First-principles data

Crystal & Space group & Case & Theory & Result \\
\hline
L12 AlFe$_{3}$ & Pm$\bar{3}$m, #221 & (111) surface, 10.4 Å thick film & DFT-PBEsol & average nearest-neighbor distance 2.485 Å; extent of the slab's atomic coordinates along the surface normal 8.670 Å; shortest interatomic distance 2.456 Å \\
Mg$_{2}$CdZnO$_{4}$ & P3m1, #156 & (11$\bar{2}$0) surface, 6.7 Å thick film & DFT-PBE & average nearest-neighbor distance 1.960 Å; extent of the slab's atomic coordinates along the surface normal 5.660 Å; shortest interatomic distance 1.881 Å \\
WGeSi & - & (100) thin film, ~8 Å thick, outermost Ge replaced by Sn & DFT-PBE & average nearest-neighbor distance 2.612 Å; separation of the outermost nuclei along the surface normal 7.488 Å; shortest interatomic distance between a substituted site and the remainder of the film 2.798 Å \\
CoGe (cobalt monogermanide) & Pm$\bar{3}$m, #221 & (110) surface, 10.2 Å thick film & DFT-PBEsol & average nearest-neighbor distance 2.424 Å; extent of the slab's atomic coordinates along the surface normal 8.431 Å; shortest interatomic distance 2.342 Å \\
AlSb & - & (110) film, about 9 Å thick, with P for the outermost Sb & DFT-PBEsol & average nearest-neighbor distance 2.449 Å; separation of the outermost nuclei along the surface normal 6.222 Å; shortest interatomic distance between a substituted site and the remainder of the film 2.347 Å \\
WTiO$_{4}$ & I$\bar{4}$m2, #119 & (100) surface, 7.8 Å thick film & DFT (LDA) & average nearest-neighbor distance 1.881 Å; extent of the slab's atomic coordinates along the surface normal 6.657 Å; shortest interatomic distance 1.782 Å \\
HfTiC & Cmmm & (010) surface, 3.8 Å film & DFT-r2SCAN & average nearest-neighbor distance 2.154 Å; extent of the slab's atomic coordinates along the surface normal 2.944 Å; shortest interatomic distance 2.124 Å \\
zinc blende indium antimonide & - & (110) surface, 7.0 Å thick film & DFT-PBE & average nearest-neighbor distance 2.869 Å; extent of the slab's atomic coordinates along the surface normal 5.234 Å; shortest interatomic distance 2.856 Å \\
alpha-RbC$_{2}$N$_{3}$ & - & (100) surface, 8.6 Å thick film & DFT-PBEsol & average nearest-neighbor distance 1.486 Å; extent of the slab's atomic coordinates along the surface normal 7.053 Å; shortest interatomic distance 1.177 Å \\
CdPdO2 & Pmna & (110) surface, 5.3 Å film & DFT-PBE & average nearest-neighbor distance 2.035 Å; extent of the slab's atomic coordinates along the surface normal 3.649 Å; shortest interatomic distance 1.985 Å \\
Y$_{2}$GaAlN$_{4}$ & Cm, #8 & (010) surface, 3.5 Å thick film & DFT-PBEsol & average nearest-neighbor distance 1.898 Å; extent of the slab's atomic coordinates along the surface normal 2.359 Å; shortest interatomic distance 1.801 Å \\
ZnSb$_{2}$ & Pa$\bar{3}$, #205 & (001) surface, 16.4 Å thick film & DFT (LDA) & average nearest-neighbor distance 2.662 Å; extent of the slab's atomic coordinates along the surface normal 15.04 Å; shortest interatomic distance 2.622 Å \\